Computed values

- RaAmF5 (space group C2/c): DFT (r2SCAN) computed Eg 0.9 eV
- YMgAgIn (space group #216): DFT (r2SCAN) computed Eg 0.0 eV
- lithium zirconium nitride (space group #164): hybrid DFT (HSE06) computed Eg 2.8 eV
- C13H16N2S (space group P-1): hybrid DFT (HSE06) computed Eg 4.3 eV
- Fe4Co3Ir (space group #123): hybrid DFT (HSE06) computed Eg 0.0 eV
- Au8Zn2Sn (space group #12): DFT (r2SCAN) computed Eg 0.0 eV
- CsCuCdS2 (space group #67): hybrid DFT (HSE06) computed Eg 3.2 eV
- Hg3UTe2Br6 (space group #12): r2SCAN+U computed Eg 1.5 eV